Calculated properties

formula; system; method; remark; result
amorphous HfO2 with 6.7 OH per nm²; "reaction O-H* + MoCl5 → O-MoCl4* + HCl at a full inhibitor layer of acetylacetone (enol) (bound by Hacac + OH* → C5H7O2* + H2O; 3.3 per nm²), 1.19 nm² cell, gas at 10 Pa"; transition-state theory on optB88-vdW//r2SCAN+rVV10; "not checked against measurements; an electron may have moved between the precursor and the surface; from a constrained structure, not a true saddle; one patch of a glass that a learned potential made; the adsorbed precursor is ionized, so this holds only at about one per cell; with estimated vibrations"; "Arrhenius activation energy for reaction from the adsorbed state (400 °C) 1.10 eV; log10(k/s⁻¹) from the adsorbed state at 400 °C 2.3"
α-cristobalite SiO2(101) surface with 4.9 Si-H groups per nm²; reaction Si-H* + Hf(NEtMe)4 → Si-NEtMe* + HfH(NEtMe)3 (Hf(NEtMe)4 = tetrakis(ethylmethylamido)hafnium), 1.63 nm² cell, gas at 10 Pa; transition-state theory on HSE06-D3(BJ)//r2SCAN+rVV10; "r2SCAN+rVV10 missed its lab check on sticking probabilities; an unconfirmed saddle; with estimated vibrations"; "Arrhenius activation energy for reaction from the adsorbed state (250 °C) 0.51 eV; log10(k/s⁻¹) from the adsorbed state at 250 °C 3.8; log10(k_rev/s⁻¹) at 250 °C 11.3; log10 of the reaction probability at 250 °C -7.8"
pristine (100) surface of TiN; "reaction MoO2Cl2 → MoO2Cl* + Cl* at a full inhibitor layer of p-toluidine (bound by toluidine → C7H8N* + ½ H2; 5.6 per nm²), 1.78 nm² cell, gas at 10 Pa"; transition-state theory on r2SCAN+rVV10; "not checked against measurements; from a constrained structure, not a true saddle; the inhibitors move aside, over an unknown barrier; with estimated vibrations"; "Arrhenius activation energy for reaction from the adsorbed state (400 °C) 3.98 eV; log10 of the first-order pre-exponential factor for reaction of the adsorbed species in s⁻¹ at 400 °C 10.5; log10(k/s⁻¹) from the adsorbed state at 400 °C -19.2; log10 of the reaction probability at 400 °C -32.8"